DFT results

crystal	symmetry	system	functional	remark	result
amorphous SiO2 with surface densities of 2.1 OSi(CH3)3 and 2.1 OH per nm²	-	O atom (in C2HF3O2; bonded to C, and to Si of the surface) of reacted CF3COOH (turned into C3H4F3O2 (with CH3 from the slab, on Si)), coverage 0.69 × 10¹⁴ cm⁻²	r²SCAN ΔSCF on r²SCAN+rVV10 geometries	not checked against measurements; one small patch, and a learned potential made the glass; the surface is metastable, as it has a lower form; other products may be lower	O 1s binding energy shift relative to O bonded to C in gas-phase CF3COOH -2.37 eV; initial-state term of ΔE_B(O 1s) relative to O attached to C in CF3COOH gas -1.13 eV; final-state contribution to the O 1s core-level shift relative to O bonded to C in gas-phase CF3COOH -1.24 eV
AlN (aluminum nitride)	-	zinc–magnesium defect pair (ZnAl–MgAl), charge -1, spin 1/2, about Cs symmetry, nucleus: Al with 4 N at 1.86 to 1.90 Å, 1.86 Å from the atom with the most spin, mean of 2 alike	DFT-HSE06	-	²⁷Al quadrupolar coupling constant 3.19 MHz; quadrupolar asymmetry parameter η_Q 0.59; N↑ − N↓ in the atom's Voronoi cell -0.002 electrons; atomic s spin population ρ_s (PAW sphere) -0.003 electrons; p contribution to the site's PAW-sphere spin magnetisation -0.005 electrons; d-orbital spin population in the atom's PAW sphere 0.003 electrons
TiN(111), with a full layer of NH in the places of the next N	-	Cl atom (bonded to B; accepting 2 H bonds from N; one of 3 alike) of intact adsorbed BCl3, coverage 1.08 per nm²	r²SCAN on r²SCAN+rVV10 geometries	an idealized termination	Bader charge on Cl in the ground state -0.71 e; Bader charge on core-ionised Cl, counting the hole's positive charge -0.01 e; adsorbate Bader electron gain in the core-hole state (overstates charge transfer) 0.30; highest minus lowest initial-state Cl 2p3/2 core-level shift (CLS) among like atoms 0.15 eV
monoclinic zirconia	-	beryllium at the zirconium position (BeZr), spin magnetic moments of 0 and 1 μB in charge states 0 and -1, respectively, metastable in charge state 0	DFT-r2SCAN	it has rearranged away from the named sites; the same atoms are lower as another defect; one charge is never the lowest (negative U); the host also self-traps holes; from an extrapolated curve; such barriers missed their lab check, and real ones can be far lower	classical h⁺ capture barrier (CCD curve crossing, q_initial = -1) 0.55 eV
In2O3 (Ia-3) with Zr on 1.56% of the In sites (4.8×10²⁰ cm⁻³)	-	periodic array of neutral dopants, site beside 6 O, at the undoped r2SCAN lattice, site symmetry 2, no spin-orbit coupling	DFT-r2SCAN	not checked against measurements; another form is close in energy, and other methods may prefer it	average energy of the resonant Zr d level in the conduction band (VBM = 0) 5.11 eV; conduction-band Zr d-level bottom (VBM set to zero) 4.69 eV; upper edge of the Zr d level in the conduction band relative to the VBM 5.54 eV; occupied fraction of the conduction-band zirconium d level 0.0 %; dopant (Zr) contribution to the Zr d level within the conduction band (CB) 40 %
amorphous mixed oxide of indium, gallium and zinc in the atomic proportions 1:1:2	-	In atom (neighbours O at 2.10, 2.12, 2.23, 2.24 and 2.26 Å; nearest metal Ga at 3.11 Å; 1.98 Å from the defect) at an O vacancy with one H 3.6 Å away (charge 0; as H on metal; the missing O was bonded to 1 In, 1 Ga and 2 Zn; the metals nearest to the vacant site are In at 2.0 Å, In at 2.0 Å, Zn at 2.1 Å, Ga at 2.6 Å and Zn at 3.3 Å)	DFT-r2SCAN	not checked against measurements; a learned potential made the glass; it may ionize in a larger cell; this method's Ga and In couplings were 30 to 70% too small in two measured radicals; the isotropic part lacks core polarization; this form is never the stable one in HSE06	isotropic part of the ¹¹⁵In hyperfine tensor 1349 MHz; ¹¹⁵In HFCC (smallest-magnitude principal component) 1310 MHz; middle eigenvalue of the In-115 hyperfine matrix (ordered by magnitude) 1318 MHz; largest-magnitude principal value of the ¹¹⁵In hyperfine tensor 1419 MHz
amorphous In-Ga-Zn oxide (In:Ga:Zn = 2:3:1)	-	O atom (bonded to 2 In and 1 Ga at 1.83 to 2.15 Å), defect-free, quenched sample 6	LAK on r²SCAN geometries	such values missed their lab check; a learned potential made the glass	¹⁷O C_Q 5.26 MHz
amorphous In-Zn mixed oxide with a molar In-to-Zn ratio of 1:1	-	nearest metal to an H on metal at an O vacancy holding two H (charge +2)	LAK on r²SCAN geometries	such values missed their lab check, which had only other elements; a learned potential made the glass; some sites include a lasting rearrangement of the glass	average magnitude of C_Q = e²qQ/h for ¹¹⁵In over 4 sites where the species is In 155 MHz; smallest absolute ¹¹⁵In quadrupole coupling constant C_Q among 4 sites where the atom is In 104 MHz; maximum magnitude of the ¹¹⁵In quadrupolar coupling constant C_Q over 4 In sites 192 MHz; 1σ variation over 4 In sites in the unsigned ¹¹⁵In NMR quadrupolar coupling C_Q 44 MHz
CuAl2	I4/mcm	randomly placed Ru atoms on Cu sites, 11.9 per 100 lattice sites, or 36% of the Cu sites	r²SCAN on PBEsol geometries	-	approx. Cu share of PDOS(E_F) 23 %; approx. Al share of PDOS(E_F) 30 %; approx. Ru share of PDOS(E_F) 47 %
atomic phosphorus adsorbed on the scandium-terminated (010) surface of ScSi	-	c < a < b setting, P coverage 1.7 nm⁻², lowest-energy site	RPBE on rescaled rev-vdW-DF2 geometries	the same calculation in rev-vdW-DF2 missed its lab check on pure metals	adsorption energy of P relative to gas-phase PH3 − 3/2 H2 (negative = exothermic) -1.58 eV
cubic calcium fluoride	-	Cr_i diffusion, path: the lowest for long-range travel, charge +3	DFT-HSE06	the supercell may bias an open shell's anisotropy; not checked against measurements	lowest eigenvalue of the saddle-point elastic dipole tensor relative to the orientation-averaged ground state (positive for lattice expansion) -2.1 eV; intermediate principal component of the activation elastic dipole, saddle point minus orientation-averaged ground state (positive if it expands the crystal) 1.7 eV; largest eigenvalue of ΔP_ij = P_ij(saddle) − ⟨P_ij(ground state)⟩ averaged over orientations (positive for lattice expansion) 10.7 eV
rocksalt lead selenide	Fm-3m	potassium interstitial defect (K_i), using elemental reference phases for the atomic chemical potentials	DFT-HSE06	a lower state may be missing; the guest may have taken a host atom's site; not checked against measurements	defect formation energy at mid-gap 0.78 eV; stable charge state q at midgap E_F 1 e; defect formation energy at the valence band maximum (q = +1) 0.42 eV
otherwise H-covered Ge(001)-2×1	-	reaction AsH2* + H* → AsH* + H2(g) (elimination from an adsorbed fragment; the group's H leaves with the other site's H) at the two atoms of one dimer (Ge-AsH2 and Ge-H), 2.56 nm² cell	r²SCAN+rVV10	-	d(H–H) at the TS (bond formed) 0.78 Å; R(As-H) in the transition-state geometry, bond broken 2.44 Å; R(Ge-H) in the transition-state geometry, bond broken 2.44 Å; lower bound on the imaginary frequency of the transition state 248 1/cm
amorphous Ga-Zn mixed oxide with a molar Ga-to-Zn ratio of 1:1	-	Zn atom (bonded to 4 O; 2.93 Å from the defect) at interstitial H (charge -1; as a hydroxyl; nearest metals Zn at 2.5 Å, Ga at 2.6 Å, Ga at 2.6 Å, Zn at 2.7 Å and Zn at 2.9 Å)	LAK on r²SCAN geometries	such values missed their lab check; a learned potential made the glass; metals trap two of the electrons	QCC C_Q for Zn-67 -20.3 MHz
hydroxyl-terminated β-Ga2O3(010), 5.8 terminal OH and 5.8 bridging OH per nm²	-	reaction O-Sn(NMe2)3* + H2O → O-Sn(NMe2)2(OH)* + HNMe2 (co-reactant's ligand exchange; following O-H* + Sn(NMe2)4 → O-Sn(NMe2)3* + HNMe2; the grafted Sn is bonded to one O and one OH of the surface), periodic surface cell, 1.37 nm²	r²SCAN+rVV10	the reference surface relaxed to a lower form; the saddle may be that of another motion	zero-point vibrational energy (ZPVE) correction to the barrier height, measured from the adsorbed state -0.08 eV; zero-point energy correction to the transition-state energy relative to the separated reactants 0.04 eV
decomposition of surface-bound CH3CHCHC to surface-bound CH3CCHC and hydrogen adatom on Rh(100)	-	-	harmonic transition-state theory on RPBE//rev-vdW-DF2	-	log10(k_f/s⁻¹) at 200 °C 4.3; log10(k_f/s⁻¹) at 300 °C 5.8; log10(k_f/s⁻¹) at 400 °C 6.8; log10 of the site-normalized backward rate constant in s⁻¹ at unit coverages, 300 °C 7.1